At the r2SCAN level, CuCo2Se2 [P-4m2] shows a net moment of 0.00 μB per atom.